Computed values

formula	space group	case	theory	remark	result
Ge7Si4C3	R3m	neutral silicon vacancy (V_Si) (site 4 of 4), 42-site supercell, all Δμ = 0 relative to the elemental phases	DFT (r2SCAN)	-	formation energy 2.6 eV
K2PbSn2Se4	C2/m	(010) slab, film 4.2 angstroms in thickness	r2SCAN+rVV10	-	EA 3.5 eV
HfSbTe	Immm	(100) slab, film 7.7 angstroms in thickness	DFT (r2SCAN)	-	surface energy σ 1.1 J/m^2
Sc3MnS4	Pm-3m	-	hybrid DFT (HSE06)	doubtful: it includes the strain energy of another functional's geometry	ΔH_f -1.8 eV/atom
BaSrZrTaO6	F-43m	-	DFT (PBEsol)	-	density of states within about 0.4 eV of the Fermi energy 0.186 states/eV per atom; modulus of rigidity (Hill average) 87.84 GPa; Young's modulus E in the Hill approximation 226.4 GPa; maximum zone-centre vibrational frequency of the computational cell 791.9 cm^-1; Poisson's ratio ν_H in the Hill approximation 0.289; longitudinal wave speed c_L in a polycrystal 6.433 km/s
ilmenite-type ZnGeO3	R-3	P substituting for Ge, 1 in 8	GAM	-	substitution energy 1.0 eV
A15 Nb3Pt	Pm-3n	ruthenium-on-platinum substitution (Ru_Pt), 12.5% Ru substitution	LAK	-	density of states within about 0.4 eV of the Fermi energy 0.934 states/eV per atom
IrAl5	I4/mcm	neutral Ir vacancy, 48-atom cell, Al-rich	r2SCAN+SOC	doubtful: it includes the strain energy of another functional's geometry	formation energy 1.6 eV
ScPd5Te	P4/mmm	bromine-on-tellurium substitution (Br_Te), 1 of 4 replaced	DFT-LDA	-	density of states within about 0.4 eV of the Fermi energy 0.414 states/eV per atom
Zr6Si2O15F	P1	two dopants in close proximity	DFT (PBEsol)	-	E_int of the pair (< 0 for attraction) 0.130 eV
Ca2Mg3Au2Ga	Cm	neutral gold vacancy (V_Au) (next to 3 Ca, 1 Ga and 5 Mg), 48-site supercell, all Δμ = 0 relative to the elemental phases	r2SCAN+SOC	doubtful: it includes the strain energy of another functional's geometry	formation energy 2.3 eV
KZrTe2	R3m	(11-20) slab, film 6.1 angstroms in thickness	HISS+SOC	-	work function Φ 3.4 eV
Sr4Ga3Ge	Pmm2	neutral Ga-on-Ge antisite, 32-atom cell	DFT (r2SCAN)	-	density of states within about 0.4 eV of the Fermi energy 0.645 states/eV per atom
Zr2Co2Sn	Cmmm	-	PET-OMat-S (machine-learned potential)	-	ΔH_f -0.5 eV/atom
MnFe5CoGe	Pm	-	DFT (r2SCAN)	-	net spin moment 2.2 μ_B/atom
Sn3Ge3N8	Imm2	-	DFT (r2SCAN)	-	hole effective mass m_h* harmonically averaged over directions 0.776 mₑ; modulus of rigidity (Hill average) 124.9 GPa; Young's modulus E in the Hill approximation 311.8 GPa; Poisson's ratio ν_H in the Hill approximation 0.248; estimated Vickers hardness (empirical correlation) 18.86 GPa; longitudinal wave speed c_L in a polycrystal 7.284 km/s
Al2B2P3Sb	R3m	neutral phosphorus vacancy (V_P) (site 3 of 3), periodic cell with 32 atoms	B1WC	doubtful	calculated maximum bandgap in the neighbourhood of the Fermi energy 0.753 eV; calculated occupied-unoccupied gap 0.753 eV
FrCoBr3	P63/mmc	-	DFT (PBEsol)	-	density of states within about 0.4 eV of the Fermi energy 0.731 states/eV per atom; degree of spin polarisation around E_F -68.76 %; maximum local spin moment 2.377 μB
La3PdGe3	Imm2	(100) surface, 10.6 Å film	hybrid DFT (HSE06)	-	work function Φ 2.9 eV
AgInSn	F-43m	(110) slab, film 4.7 angstroms in thickness	DFT (r2SCAN)	-	nearest-neighbor distance averaged over all atoms 2.849 Å; height difference between the highest and lowest nuclei in the film 2.427 Å; shortest interatomic contact 2.843 Å
MgTiN2	R-3m	-	r2SCAN+D3(BJ)	-	ΔH_f -1.6 eV/atom
Co3Ga2Al	P4/mmm	neutral Co-on-Al antisite, 24-atom cell, from the pure elements	DFT (PBEsol)	-	formation energy 1.8 eV
β-zinc molybdenum oxide	-	hydrogen-on-oxygen substitution (H_O) (2-fold site), 1 of 16 replaced	hybrid DFT (HSE06)	-	substitution energy 3.0 eV
PdSiS3	C2/m	-	mTASK	-	calculated maximum bandgap in the neighbourhood of the Fermi energy 1.764 eV; calculated occupied-unoccupied gap 1.764 eV